Calculated properties

Q: What does optPBE-vdW give for HgBeP (P63/mmc)?
A: The lowest zone-center optical phonon frequency (negative if imaginary) is -84.32 cm^-1.

Task: estimate the GGA-PBEsol result for AlCoNiCu (Pmmm).
Answer: lowest zone-center optical phonon frequency (negative if imaginary) 144.1 cm^-1

Task: estimate the PET-MAD-S 1.6 (machine-learned potential) result for NaAg<sub>2</sub>AlF<sub>6</sub> (Fm-3m).
Answer: lowest zone-center optical phonon frequency (negative if imaginary) -132.8 cm^-1

Q: What does SevenNet-l3i5 (machine-learned potential) give for MnPbSb<sub>2</sub>O<sub>8</sub> (Cmmm)?
A: The lowest zone-center optical phonon frequency (negative if imaginary) is 92.75 cm^-1.

Task: estimate the r2SCAN+D3(BJ) result for C<sub>8</sub>H<sub>10</sub>N<sub>2</sub>O<sub>3</sub> (Cc) (under 4 GPa).
Answer: lowest zone-center optical phonon frequency (negative if imaginary) 77.21 cm^-1

Task: estimate the PET-OMat-S+D3(BJ) (machine-learned potential) result for ZrTeBrI (R3m).
Answer: lowest zone-center optical phonon frequency (negative if imaginary) 64.14 cm^-1

Task: estimate the SevenNet-0 (machine-learned potential) result for Mn<sub>5</sub>HgS<sub>4</sub>Se<sub>2</sub> (P3m1).
Answer: lowest zone-center optical phonon frequency (negative if imaginary) 11.96 cm^-1

Q: What does GGA-PBEsol give for Zr<sub>2</sub>AlO (P6<sub>3</sub>/mmc)?
A: The lowest zone-center optical phonon frequency (negative if imaginary) is 79.74 cm^-1.

Task: estimate the PET-OMat-S (machine-learned potential) result for Mo<sub>6</sub>PtNi<sub>2</sub> (P-3m1).
Answer: lowest zone-center optical phonon frequency (negative if imaginary) -43.11 cm^-1

Q: What does MACE-MPA-0 (machine-learned potential) give for Ni<sub>4</sub>In<sub>2</sub>SnSb (Pm)?
A: The lowest zone-center optical phonon frequency (negative if imaginary) is 75.87 cm^-1.

Task: estimate the MACE-MPA-0 (machine-learned potential) result for GdSH (P-6m2).
Answer: lowest zone-center optical phonon frequency (negative if imaginary) 201.9 cm^-1

Task: estimate the GGA-PBEsol result for Mg<sub>3</sub>Al<sub>2</sub>O<sub>6</sub> (R3m).
Answer: lowest zone-center optical phonon frequency (negative if imaginary) 80.53 cm^-1, orientationally averaged electronic relative permittivity ε<sub>r</sub>,∞ 3.195, polarization-averaged long-wavelength refractive index 1.787 and birefringence n<sub>∥</sub> − n<sub>⊥</sub> relative to the optic axis -0.022

Q: What does PET-MAD-S 1.6 (machine-learned potential) give for TaW<sub>4</sub>MoAs<sub>6</sub> (P3m1)?
A: The lowest zone-center optical phonon frequency (negative if imaginary) is 11.09 cm^-1.

Q: What does SevenNet-0 (machine-learned potential) give for Pt<sub>5</sub>Au<sub>3</sub> (R-3m)?
A: The lowest zone-center optical phonon frequency (negative if imaginary) is 31.53 cm^-1.

Q: What does HISS give for Pt<sub>7</sub>Co (Fm-3m) (remark: doubtful)?
A: The lowest zone-center optical phonon frequency (negative if imaginary) is 85.99 cm^-1.

Task: estimate the GGA-PBEsol result for TiRhPdGa (F-43m).
Answer: lowest zone-center optical phonon frequency (negative if imaginary) 96.48 cm^-1

Task: estimate the GGA-PBEsol result for rorisite (CaFCl) (P4/nmm).
Answer: lowest zone-center optical phonon frequency (negative if imaginary) 139.4 cm^-1

Task: estimate the GGA-PBEsol result for RuPd<sub>4</sub>IrSi<sub>3</sub> (Amm2).
Answer: lowest zone-center optical phonon frequency (negative if imaginary) 64.65 cm^-1

Q: What does r2SCAN+D3(BJ) give for C52H46O4 (P-1) (at 2 GPa) (remark: doubtful: the cell isn't fully relaxed)?
A: The lowest zone-center optical phonon frequency (negative if imaginary) is 48.91 cm^-1.

Q: What does EAM (force field) give for CoCu<sub>3</sub> (Pm-3m)?
A: The lowest zone-center optical phonon frequency (negative if imaginary) is 178.8 cm^-1.

Task: estimate the PET-OMAD-S (machine-learned potential) result for Zr<sub>5</sub>TaSi<sub>4</sub> (P4/m).
Answer: lowest zone-center optical phonon frequency (negative if imaginary) 102.0 cm^-1

Q: What does EAM (force field) give for PtNi8 (I4/mmm)?
A: The lowest zone-center optical phonon frequency (negative if imaginary) is 126.3 cm^-1.

Q: What does GFN1-xTB (tight binding) give for Si<sub>4</sub>Ge<sub>3</sub>Sn (Pmm2) ((010) biaxial strain, ε<sub>∥</sub> = +4.5%, ε<sub>⊥</sub> = 0)?
A: The lowest zone-center optical phonon frequency (negative if imaginary) is 58.20 cm^-1.

Task: estimate the MACE-MPA-0 (machine-learned potential) result for Cu<sub>3</sub>AgCd<sub>2</sub>Si<sub>2</sub>Se<sub>4</sub>Te<sub>4</sub> (C2).
Answer: lowest zone-center optical phonon frequency (negative if imaginary) 29.32 cm^-1

Task: estimate the GGA-PBEsol result for MnNi<sub>3</sub>Se<sub>2</sub>S<sub>2</sub> (Cmm2).
Answer: lowest zone-center optical phonon frequency (negative if imaginary) 99.31 cm^-1

Task: estimate the PET-OMAD-S (machine-learned potential) result for TiVCSi (P-3m1).
Answer: lowest zone-center optical phonon frequency (negative if imaginary) 128.7 cm^-1

Task: estimate the HSE06 result for PtNi2CuTi4 (P4mm).
Answer: lowest zone-center optical phonon frequency (negative if imaginary) 46.48 cm^-1

Q: What does SevenNet-l3i5 (machine-learned potential) give for Mo3Co3Ni2 (Pmm2)?
A: The lowest zone-center optical phonon frequency (negative if imaginary) is -71.03 cm^-1.

Task: estimate the PET-OMat-S (machine-learned potential) result for Nb<sub>3</sub>Cr<sub>8</sub>Zn (P3m1).
Answer: lowest zone-center optical phonon frequency (negative if imaginary) 112.1 cm^-1

Q: What does GGA-PBEsol give for PdNiSn (P4/nmm)?
A: The lowest zone-center optical phonon frequency (negative if imaginary) is 52.53 cm^-1.

Task: estimate the GGA-PBEsol result for TiTaIrNi<sub>5</sub> (Pmm2).
Answer: lowest zone-center optical phonon frequency (negative if imaginary) 120.9 cm^-1

Task: estimate the SevenNet-0 (machine-learned potential) result for TaMoCo<sub>6</sub> (I4mm).
Answer: lowest zone-center optical phonon frequency (negative if imaginary) 93.36 cm^-1